{"formula": "MgVAsO6", "sg": "Cm", "case": "at 3 GPa", "xc": "HSE06", "theoretical Eg^dir [eV]": 3.858}
{"formula": "zirconium(IV) sulfide", "sg": "P6_3/mmc", "xc": "PBEsol", "remark": "doubtful: it includes the strain energy of another functional's geometry", "energy relative to the Fm-3m phase [meV atom⁻¹]": -48.16}
{"formula": "rutile TiO2", "sg": "P42/mnm", "case": "+2.4% biaxial strain in the (001) plane", "expt.": "unstrained TiO2 (rutile, P42/mnm): highest zone-centre phonon 826 cm⁻¹ (Raman-active B2g mode)", "xc": "PBEsol", "remark": "without LO-TO splitting", "ω_max(Γ) [cm-1]": 752}
{"formula": "GdFe9Ge2", "sg": "I4_1/amd", "xc": "PBE+U", "average volume per atom [Å³ per atom]": 13.5}